At the r²SCAN + spin-orbit coupling level, electrons in the conduction band of 3R-tungsten disulphide (remark: The undoped crystal's own electrons and holes change the coefficient by 10 μV/K or more up to 10¹⁸ per cm³ at 900 K, and the second set's often at heavier doping and lower temperature too. Those values hang on the gap, and on giving electrons and holes the same relaxation time. r2SCAN usually makes a gap too narrow. HSE06 gives these bands a gap of 1.45 eV) shows a largest ratio of power factor to scattering time at 300 K with a thermopower of at least 100 μV/K in magnitude of 12 ×10¹⁰ W/(m K² s).